Computed values

| Formula | Symmetry | Case | Functional | Remark | Result |
|---|---|---|---|---|---|
| TiMo3N4 | #194 | neutral Mo antisite on the Ti site, 32-site supercell | LDA | - | average DOS within approximately ±0.4 eV of the Fermi level 0.454 states/eV per atom |
| PtSeTe | #156 | - | r2SCAN | doubtful | average DOS within approximately ±0.4 eV of the Fermi level 0.260 states/eV per atom |
| ordered CaSi1.25Ge0.75 | #160 | - | PBEsol | - | average DOS within approximately ±0.4 eV of the Fermi level 0.269 states/eV per atom; mixing energy relative to CaSi2 and CaGe2 in the R-3m structure 11.25 meV atom⁻¹ |
| VPtS4 | #164 | - | rSCAN | - | average DOS within approximately ±0.4 eV of the Fermi level 0.395 states/eV per atom; spin polarization ratio near the Fermi energy 78.42 %; largest single-site spin moment (m_max) 1.296 Bohr magnetons |
| TaMoS2Se2 | #156 | - | LDA | doubtful | average DOS within approximately ±0.4 eV of the Fermi level 0.360 states/eV per atom |
| Fe8CN | #225 | - | PBE | - | average DOS within approximately ±0.4 eV of the Fermi level 1.070 states/eV per atom; spin polarization ratio near the Fermi energy -37.08 %; largest single-site spin moment (m_max) 3.030 Bohr magnetons |
| silver tin diselenide | #166 | - | PW91 | - | average DOS within approximately ±0.4 eV of the Fermi level 0.262 states/eV per atom |
| SnMoSe2S2 | #6 | - | LDA (VWN) | - | average DOS within approximately ±0.4 eV of the Fermi level 0.333 states/eV per atom |
| Ge3Si2C | Cm | - | PBE | - | average DOS within approximately ±0.4 eV of the Fermi level 0.094 states/eV per atom |
| Pt3Ge2 | #63 | Bi replacing Ge (7-fold site), x_Bi = 25% | r2SCAN | - | average DOS within approximately ±0.4 eV of the Fermi level 0.350 states/eV per atom |
| Mo3CrN4 | #187 | Cu replacing Cr, 1-in-4 replacement | PBE | - | average DOS within approximately ±0.4 eV of the Fermi level 0.484 states/eV per atom |
| HfWO5 | Pm | - | PBEsol | doubtful: the average over energy may be far from the value at the Fermi level itself, and can even change the other way | average DOS within approximately ±0.4 eV of the Fermi level 0.046 states/eV per atom |